BaSrIn (F-43m), (110) surface, 11.5 Å film
functional: mTASK
remark: doubtful: the run may have ended in a false, metastable or unconverged electronic or spin state
E_vac − E_F: 2.11 eV

Ga1 Li1 Si1 (F-43m), (110) facet, 16.4-Å-thick slab
functional: DFT-LDA
E_surf: 1.10 J m-2

Ag5 Cu3 (C2/m), Mn_Cu (12-fold site), sublattice concentration 1/9
functional: DFT (PBEsol)
DOS spin polarization near E_F: -12.99 %
total magnetization of the cell: 4.161 Bohr magnetons
maximum local spin moment: 3.781 Bohr magnetons

Al3 In3 P1 Sb5 (P3m1), neutral In_Al (site 3 of 3), calculated in a cell of 36 atoms
functional: r2SCAN meta-GGA
mean outward relaxation of the nearest neighbours around the defect: 0.123 Å
maximum displacement of a host atom from its unrelaxed position: 0.124 Å

As2 Ba1 Ni1 V1 (I-4m2), Co_Ni, sublattice concentration 1/5
functional: PBEsol+DMFT
max. long-lived d moment (PM state): 1.040 Bohr magnetons
instantaneous d-shell moment (maximum over sites): 2.143 Bohr magnetons

Al2Si2O7 (C2/m)
functional: DFT-LDA
calculated minimum direct band gap: 5.683 eV

Pd6Ga8Al (R-3), (10-11) surface, 11.7 Å film
functional: r2SCAN meta-GGA
E_vac − E_F: 4.41 eV

P1 Pd8 Zn2 (P4/mmm), Al_Zn, sublattice concentration 1/8
functional: HSE06 hybrid DFT
remark: doubtful: it includes the strain energy of another functional's geometry
substitutional energy: -1.39 eV